Simulation summary

r²SCAN+rVV10 run on Mg5Te4Se (I-4, #82) finished: bulk elastic modulus = 41 GPa